Task: estimate the an optimally tuned hybrid (PBE-based, with a spin-orbit correction) result for RbPO3 [P2_12_12_1].
Answer: min. direct gap minus Eg (optimally tuned hybrid DFT) 0.00 eV